According to LAK on r²SCAN geometries, an In atom (neighbours O at 2.11, 2.14, 2.16, 2.23, 2.24 and 2.42 Å; nearest metal In at 3.13 Å; 4.88 Å from the defect) at an O vacancy (charge +1; the missing O was bonded to 2 In and 1 Ga; nearest metals In at 2.0 Å, Ga at 2.0 Å, In at 2.1 Å, Ga at 3.3 Å and Zn at 3.5 Å) in a-InGaZnO4 (cooling rate 3 K/ps) (remark: a learned potential made the glass; it may ionize in a larger cell; this form is never the stable one in HSE06) has a net s spin on the atom (in its PAW sphere) of 0.002 electrons, a net p spin on the atom (in its PAW sphere) of 0.000 electrons and a net d spin on the atom (in its PAW sphere) of 0.000 electrons.